Computed values

Formula & Case & Method & Remark & C_Q(¹¹⁵In) [MHz] & Asymmetry parameter of the nuclear quadrupole interaction \\
\hline
a-InGaZnO$_4$ obtained at a quenching rate of 3 K ps⁻¹ & In atom (with a share of the trapped electrons; neighbours O at 2.18, 2.24, 2.40, 2.44 and 2.44 Å; nearest metal Ga at 2.64 Å; 4.46 Å from the defect) at interstitial H (charge -1; as a hydroxyl; nearest metals Ga at 2.4 Å, Zn at 2.6 Å, Ga at 2.6 Å, In at 2.7 Å and In at 2.9 Å) & DFT (r2SCAN) & such values missed their lab check, which had only other elements; a learned potential made the glass; metals trap two of the electrons, and in HSE06 such forms are almost never as stable as charge +1; includes a lasting rearrangement of the glass & -388 & 0.17 \\